{"formula": "Ni₃B(001) on a triclinic HfZrO₄(101) [baddeleyite (-101)] substrate", "xc": "r2SCAN+rVV10 with HSE06 band edges", "remark": "this method failed a lab check: a barrier's change between two metals on one substrate", "ΦBn [eV]": 1.56, "ΦBp [eV]": 3.81}
{"formula": "LaSi2 on AlP(001)", "xc": "r2SCAN", "interfacial energy σ [J m-2]": 0.38}
{"formula": "HfMo₂(100) deposited on In(110)", "xc": "r2SCAN+rVV10", "separation work [J m-2]": 3.36, "shortest interatomic distance across the interface [Å]": 2.88, "contact potential across the interface [eV]": -0.32}
{"formula": "Fm-3m HoN(100) on P4/nmm SnO(001)", "xc": "r2SCAN+rVV10", "separation work [J m-2]": 0.43, "shortest interatomic distance across the interface [Å]": 3.54, "interface dipole potential [eV]": -0.43}